Formula; Symmetry; Functional; Result
Li3NiFeO5; C2, monoclinic; DFT (r2SCAN); calculated min. direct gap 0.09 eV
Fr2NaLaCl6; R3, rhombohedral; r2SCAN0; "calculated min. direct gap 7.24 eV; D_calc 3.60 g/cm3; ΔE vs. competing phases 56 meV atom⁻¹"
TlLaHf2S6; Pmn21; hybrid DFT (HSE06); calculated min. direct gap 1.76 eV
CuVO2; C2/c; r2SCAN+U; calculated min. direct gap 0.88 eV
VTeI; F-43m, cubic; hybrid DFT (HSE06); calculated min. direct gap 1.24 eV
YS2; P21/c; hybrid DFT (HSE06); calculated min. direct gap 1.99 eV
FrFeSn2O6; P-1, triclinic; DFT (r2SCAN); calculated min. direct gap 1.68 eV
MnVO4; P-1; r2SCAN+U; calculated min. direct gap 1.35 eV
Ba2TeCl3; P-1, triclinic; r2SCAN+rVV10; calculated min. direct gap 2.01 eV
Li2SrTiO4; Ama2, orthorhombic; hybrid DFT (HSE06); calculated min. direct gap 6.39 eV
LiSc2SbO6; P21/c; hybrid DFT (HSE06); calculated min. direct gap 5.67 eV
LiAlV4O6; C2/m, monoclinic; r2SCAN+U; calculated min. direct gap 2.25 eV
Sr3Sc4O9; R3, rhombohedral; DFT (PBE); calculated min. direct gap 3.67 eV
cubic perovskite cesium magnesium fluoride; -; hybrid DFT (HSE06); calculated min. direct gap 9.20 eV
VCl2; Pnnm; r2SCAN+rVV10; calculated min. direct gap 2.08 eV
Sn2SeS; P2_1/m, monoclinic; hybrid DFT (HSE06); calculated min. direct gap 1.41 eV